r2SCAN+rVV10 run on W(110)/w-Al₀.₆₇Sc₀.₃₃N(0001)/W(110) capacitor in short circuit, 8 cation planes thick, ordered alloy with zigzag chains of the rarer cation, bcc W strained to fit the film, abrupt single-domain model, at the interface that the polarization points away from (remark: not checked against measurements) finished: number of contacts from film Sc to electrode W, normalized by interface area = 15.7 per nm², minimum distance between Sc in the film and W in the electrode = 2.70 Å, average contact length d_avg from scandium in the film to tungsten in the electrode = 3.31 Å